DFT results

Q: What does r2SCAN give for La4Al3Ga [C2/m]?
A: The theoretical density is 5.583 g cm⁻³, the ⟨d_NN⟩ is 2.979 Å, the a-axis lattice constant is 7.718 Å, the cell length b is 9.472 Å, the cell parameter along the c axis is 5.747 Å and the β angle of the conventional unit cell is 90.10 degrees.